Simulation summary

compound, space group, system, functional, HSE06+G0W0 band gap [eV], "minimum direct quasiparticle gap within a single spin channel (G_0W_0, HSE06 starting point) [eV]", energy separation between spin-up and spin-down conduction band minima from one-shot GW on HSE06 [eV], exchange splitting of the valence band maximum from G0W0 on top of HSE06 [eV]
KZnCrO3, "R3m, rhombohedral", start: HSE06, G₀W₀@HSE06, 4.81, 4.91, 0.10, 0.63
ilmenite-type CoMnO3, -, start: HSE06, G₀W₀@HSE06, 2.35, 2.39, 0.49, 0.93
CuMn(CO3)2, P-1, start: HSE06, G₀W₀@HSE06, 4.31, 4.37, 2.41, 1.15
FeO, "P21/m, monoclinic", start: HSE06, G₀W₀@HSE06, 1.61, 1.79, 0.00, 0.00
CdCrF4, P21/c, start: HSE06, G₀W₀@HSE06, 3.97, 3.97, 0.09, 4.63
AgNiF3, P-31m, start: HSE06, G₀W₀@HSE06, 5.47, 5.47, 0.00, 0.00
CdNiO2, R-3m, start: HSE06, G₀W₀@HSE06, 2.37, 2.41, 0.00, 0.00
VSbO4, I41md, start: HSE06, G₀W₀@HSE06, 2.17, 2.77, 0.27, 2.13